compound & symmetry & case & functional & theoretical band gap [eV] \\
\hline
MgP2 & Pna21 & - & DFT-HSE06 & 2.1 \\
ZnPtZr4 & C2/m & (100) slab, slab thickness = 16.3 Å & DFT-r2SCAN & 0.0 \\
SnZn6Sc6Si2 & C2/m & - & DFT-PBEsol & 0.0 \\
RaSr2F6 & I4/mmm & (100) surface, 8.4 Å film & DFT-HSE06 & 7.0 \\